First-principles data

| compound | system | method | remark | initial-state O 1s core-level shift (CLS) from the mean O binding energy in the defect-free film [eV] | defect-induced initial-state shift in the O 1s binding energy of the same atom [eV] |
|---|---|---|---|---|---|
| amorphous InZnO_x (In/Zn = 2/1) | O atom (bonded to 4 In; 2.75 Å from the defect) at interstitial H (charge -1; as H on metal; nearest metals In at 1.9 Å, In at 2.0 Å, In at 2.2 Å, In at 3.0 Å and Zn at 3.3 Å) | r²SCAN | not checked against measurements; a learned potential made the glass; usually not the lowest form at this charge; includes a lasting rearrangement of the glass; without the cell's charged background, about 0.2 eV higher per unit of positive charge; with the core hole its sign may differ | 0.36 | 0.11 |
| amorphous In-Ga-Zn oxide (In:Ga:Zn = 1:4:1) | O atom (bonded to 3 Ga; to 2 Ga and 1 Zn without the defect; 2.73 Å from the defect) at interstitial H (charge -1; as H on metal; nearest metals Ga at 1.8 Å, In at 1.9 Å, Ga at 2.2 Å, Ga at 3.2 Å and Ga at 3.3 Å) | r²SCAN | not checked against measurements; a learned potential made the glass; usually not the lowest form at this charge; includes a lasting rearrangement of the glass; without the cell's charged background, about 0.2 eV higher per unit of positive charge; with the core hole its sign may differ | -0.22 | 0.15 |